Calculated properties

Compound & Symmetry & Case & Theory & Remark & Spin density integrated over the atom's Voronoi cell [electrons] \\
\hline
Si-I & - & tellurium-gallium pair (Te$_{Si}$–Ga$_{Si}$), charge 0, spin 1/2, about C3v symmetry, nucleus: Te with 3 Si at 2.61 to 2.62 Å and 1 Ga at 2.72 Å, part of the defect, 2.61 Å from the atom with the most spin & DD-PBE0 on HSE06 geometries & the cell is far too small for this state; sensitive to the k-mesh & 0.025 \\
zinc-blende GaAs & - & iron in an interstitial position (Fe$_{i}$), charge +1, spin 3/2, about C3v symmetry, nucleus: Ga with 4 As at 2.39 to 2.50 Å and 1 Fe at 2.62 Å, 2.62 Å from the atom with the most spin & r²SCAN on HSE06 geometries & - & 0.000 \\
4H-SiC & P6$_3$mc, no. 186 & titanium-silicon pair (Ti$_{Si}$–Si$_{C}$), 4H polytype, charge +3, spin 1/2, on the quasi-cubic site of C and the quasi-cubic site of Si, about Cs symmetry, nucleus: Si with 4 C at 1.85 to 1.92 Å, 2.81 Å from the atom with the most spin, mean of 2 alike & r²SCAN on HSE06 geometries & the ground state is unsure & 0.002 \\
monoclinic HfO$_2$ & - & vacancy-lutetium pair (V$_{O}$–Lu$_{Hf}$), charge 0, spin 1/2, on the O site with 3 Hf at a mean 2.08 Å, about C1 symmetry, nucleus: O with 3 Hf at 2.05 to 2.11 Å, 2.11 Å from the atom with the most spin & r²SCAN on HSE06 geometries & - & 0.049 \\